PBEsol predicts that Re on Ni's site in B2 NiAl [Pm-3m] (remark: not checked against measurements) has an elastic dipole P, with P_ij = P δ_ij (positive for expansion of the host) of 6.5 eV.